Calculated properties

Task: estimate the HSE06 hybrid DFT result for LaH2F [P6_3mc].
Answer: alloy formation enthalpy from the P63/mmc parent compounds LaF3 and LaH3 42.24 meV/atom